4H-SiC, carbon interstitial next to phosphorus incorporated on the silicon sublattice, 4H polytype, charge +1, spin 1, on the hexagonal site of Si, about Cs symmetry, nucleus: Si with 4 C at 1.82 to 1.90 Å, 2.56 Å from the atom with the most spin
functional: PBEsol on HSE06 geometries
remark: the isotropic part lacks core polarization
A<sub>iso</sub>(²⁹Si): -31.0 MHz
axial spin-dipolar term b of the ²⁹Si A-tensor (A∥ = a<sub>iso</sub> + 2b): -2.97 MHz

diamond cubic Si, substitutional cadmium dopant, charge -1, spin 1/2, about Cs symmetry, nucleus: Si with 4 Si at 2.36 Å, 5.84 Å from the atom with the most spin, mean of 2 alike
functional: DD-PBE0 on HSE06 geometries
remark: sensitive to the k-mesh; the isotropic part lacks core polarization
A<sub>iso</sub>(²⁹Si): -7.53 MHz
axial spin-dipolar term b of the ²⁹Si A-tensor (A∥ = a<sub>iso</sub> + 2b): -1.93 MHz

β-Si<sub>3</sub>N<sub>4</sub>, oxygen at an interstitial site next to aluminum incorporated on the silicon sublattice, charge +1, spin 1, about C1 symmetry, nucleus: Si with 4 N at 1.71 to 1.78 Å, 1.78 Å from the atom with the most spin
functional: r2SCAN on HSE06 geometries
remark: the isotropic part lacks core polarization
A<sub>iso</sub>(²⁹Si): 10.8 MHz
axial spin-dipolar term b of the ²⁹Si A-tensor (A∥ = a<sub>iso</sub> + 2b): -0.17 MHz

alpha-quartz SiO<sub>2</sub> (P3<sub>2</sub>21, No. 154), zinc incorporated on the silicon sublattice, charge -1, spin 1/2, about C2 symmetry, nucleus: Si with 4 O at 1.58 to 1.63 Å, 1.58 Å from the atom with the most spin, mean of 2 alike
functional: HSE
remark: the isotropic part lacks core polarization
A<sub>iso</sub>(²⁹Si): 11.0 MHz
axial spin-dipolar term b of the ²⁹Si A-tensor (A∥ = a<sub>iso</sub> + 2b): -0.70 MHz